Computed values

DFT-PBEsol gives interstitial vanadium diffusion in rutile GeO$_2$ (path: the lowest for long-range travel along one line, charge +2) (remark: the supercell may bias an open shell's anisotropy; not checked against measurements) a rate of change of the diffusion barrier with equibiaxial tensile strain in the (001) plane of -114 meV/%, a lowest (signed) strain coefficient of the migration energy among orientations, under uniaxial tension along [100] of -34 meV/% and a maximum strain derivative of the migration barrier over orientations, uniaxial stress along [100] (tensile strain positive) of -23 meV/%.
DFT-PBEsol predicts that migration of the Ni$_{\mathrm{Be}}$–V$_{\mathrm{Be}}$ pair in alpha-BeO (path: the lowest for long-range travel within one plane, charge -2) (remark: a rival form or path lies close; the supercell may bias an open shell's anisotropy; not checked against measurements) has a rate of change of the diffusion barrier with equibiaxial tensile strain in the (001) plane of -112 meV/%, a lowest (signed) strain coefficient of the migration energy among orientations, under uniaxial tension along [100] of -109 meV/% and a maximum strain derivative of the migration barrier over orientations, uniaxial stress along [100] (tensile strain positive) of 31 meV/%.
hybrid DFT (HSE06) gives Cu migration by the interstitial mechanism in cubic Sc2O3 in Ia-3 (path: the lowest for long-range travel, charge +2) (remark: a rival form or path lies close; the supercell may bias an open shell's anisotropy; not checked against measurements) a lowest slope of migration energy vs. tensile biaxial strain in the (001) plane among hop orientations of -96 meV/%, a maximum ∂E$_m$/∂ε$_{biax}$ over orientations, (001) plane, tensile strain positive of 30 meV/%, a lowest (signed) strain coefficient of the migration energy among orientations, under uniaxial tension along [110] of -87 meV/% and a maximum strain derivative of the migration barrier over orientations, uniaxial stress along [110] (tensile strain positive) of 59 meV/%.
DFT (r2SCAN) gives interstitial Fe (Fe$_{\mathrm{i}}$) diffusion in cubic Y$_2$O$_3$ in #206 (path: the lowest for long-range travel, charge 0) (remark: a rival form or path lies close; the supercell may bias an open shell's anisotropy; not checked against measurements) a lowest slope of migration energy vs. tensile biaxial strain in the (001) plane among hop orientations of -45 meV/%, a maximum ∂E$_m$/∂ε$_{biax}$ over orientations, (001) plane, tensile strain positive of 13 meV/%, a lowest (signed) strain coefficient of the migration energy among orientations, under uniaxial tension along [110] of -54 meV/% and a maximum strain derivative of the migration barrier over orientations, uniaxial stress along [110] (tensile strain positive) of 44 meV/%.
DFT (r2SCAN) gives interstitial Cr (Cr$_{\mathrm{i}}$) diffusion in anatase TiO$_2$ (path: the lowest for long-range travel, charge +3) (remark: a rival form or path lies close; the supercell may bias an open shell's anisotropy; not checked against measurements) a rate of change of the diffusion barrier with equibiaxial tensile strain in the (001) plane of 69 meV/%, a lowest (signed) strain coefficient of the migration energy among orientations, under uniaxial tension along [100] of -39 meV/% and a maximum strain derivative of the migration barrier over orientations, uniaxial stress along [100] (tensile strain positive) of 95 meV/%.